First-principles data

According to PET-OMAD-S (machine-learned potential), Mg₂ScPd₂ (P3̄m1) has a volume of 19.1 Å³/atom.

At the PBEsol level, Pt₈Ge (I4/mmm) shows a lowest optical phonon at the zone centre (negative if imaginary) of 73.65 cm⁻¹.

At the HISS level, germanium on the tin site in hexagonal Mn₃Sn (site fraction 1/6) shows a density of states within about 0.4 eV of the Fermi level of 0.439 states/eV per atom, a spin polarisation near the Fermi level of -58.15 %, a net spin moment of the cell of 74.96 μB and a largest spin moment on one atom of 4.240 μB.

According to r2SCAN+D4+SOC, Mg2InBi (Pmmn) has a volume of 24.9 Å³/atom.

According to PBEsol, Hf₃Si₂ (P4/mbm) has a volume of 17.6 Å³/atom.

According to HSE06, SrHN(001) surface (Cmcm) (8.1 Å thin film) has a surface energy of 0.32 J/m2.

According to BEEF-vdW, ZrSe₂I₂ (P1̄) has a volume of 35.8 Å³/atom.

At the PET-MAD-S 1.6 (machine-learned potential) level, Sn2Ge3Se4Te (Cm) shows a bulk modulus of 29 GPa.

According to r2SCAN, Co₃Pd(100) surface (I4/mmm) (5.4 Å thin film) has a mean distance to the nearest neighbour of 2.520 Å, a distance between the film's outermost nuclei of 3.869 Å and a shortest distance between two atoms of 2.490 Å.

At the r2SCAN level, wurtzite indium monoantimonide shows a calculated gap between filled and empty levels of 0.057 eV.

According to r2SCAN+rVV10, a neutral O interstitial in Hf6CN5 (P2/m) (24-atom cell, from the pure elements) (remark: doubtful: it includes the strain energy of another functional's geometry) has a defect formation energy of -0.76 eV.

At the HSE06 level, a neutral Sr vacancy in SrCa2Au (P4/mmm) (32-atom cell, from the pure elements) (remark: doubtful: it includes the strain energy of another functional's geometry) shows a defect formation energy of 0.36 eV.